First-principles data

Hf₇ZrSi₂C₄ (Cm, no. 8) by r2SCAN -> electronic DOS in a window of about ±0.4 eV centered on the Fermi energy 0.378 states/eV per atom, G_VRH 114.1 GPa, Hill-averaged Young's modulus 283.1 GPa, enthalpy of mixing ΔH_mix from the Cmcm end members Zr₄SiC₂ and Hf₄SiC₂ 6.175 meV atom⁻¹, isotropic Poisson ratio (VRH) 0.241, longitudinal acoustic velocity (polycrystalline average) 5.501 km s⁻¹
NbRhCoGa (I-4m2), neutral Nb-on-Rh antisite, 32-atom cell by HSE12s -> electronic DOS in a window of about ±0.4 eV centered on the Fermi energy 0.324 states/eV per atom
Y4Ru3Ni, (100) film, about 7 Å thick ({110} on the underlying cubic axes), with Co for the outermost Ni by r2SCAN (remark: doubtful) -> work function 3.66 eV
Pd₇In (Fm3̄m, no. 225), Pb substitutional on In, site fraction 1/4 by optB88-vdW -> electronic DOS in a window of about ±0.4 eV centered on the Fermi energy 1.187 states/eV per atom
SrAuCuSi₂ (I4̄m2, no. 119), (100) surface plane, film 6.4 angstroms in thickness by vdW-DF3-opt2 -> calculated electronic band gap 0.00 eV
CaI₂ (R3̄m, no. 166) by r²SCAN+rVV10 -> calculated largest gap near E_F 3.840 eV, calculated E_gap (HOMO-LUMO) 3.840 eV [measured: CaI2 (P-3m1): band gap = 6.0 eV]
Mg₂Zn₃Se₂Te₃ (Cm, no. 8) by r2SCAN -> unit cell dimension a 7.416 Å, b 4.282 Å, cell length c 17.69 Å
AuBe5-type UPt₅, Au substitutional on Pt (6-fold site), x_Au = 5% by PBEsol -> electronic DOS in a window of about ±0.4 eV centered on the Fermi energy 1.415 states/eV per atom, spin polarisation near the Fermi level 52.36 %, net spin magnetisation per cell 2.807 μ_B, maximum site-projected spin moment 0.907 μ_B